DFT (r2SCAN) predicts that tetragonal ordered Sc₀.₂₅Al₀.₇₅N in I-42m has a mass density of 3.32 g/cc, an energy above the convex hull of competing phases of 173 meV/atom and a cohesive energy of 5.84 eV atom⁻¹.
r2SCAN+rVV10 predicts that monoclinic B₉C₂N₉ in Cm has a volume of 8.8 Å3/atom.
DFT (r2SCAN) predicts that tetragonal Ca₂Be(SeO₄)F₄ in I-4m2 has a mass density of 3.30 g/cc, an energy above the convex hull of competing phases of 8 meV/atom and a cohesive energy of 4.97 eV atom⁻¹.
DFT (r2SCAN) predicts that the (331) surface of ScAg2In in Fm-3m has an E_vac − EF of 3.83 eV.
DFT (r2SCAN) predicts that the (310) monoclinic Ni₅Pd₇ surface in C2/m has an E_surf of 1.57 J/m2.
r2SCAN+rVV10 predicts that monoclinic BBO in C2/c has an enthalpy of formation of -2.91 eV atom⁻¹.
PET-MAD corrected by r2SCAN, by classical dynamics gives pyrochlore silver antimonate (element: Ag, temperature: 600, vacancies: 0) (remark: an upper limit) a logarithm of the silver tracer diffusion coefficient D* (or its upper limit) in the pristine crystal at 600 K of -8.00 log₁₀ of cm²/s and a log₁₀ of the MD-simulated 600 K Ag ionic conductivity σ (defect-free lattice, DFT-corrected machine-learning potential, may be an upper limit) of -3.35 S/cm.
DFT (r2SCAN) gives monoclinic Tl₂Ti₂O₅ in C2/m a compression modulus of 72 GPa.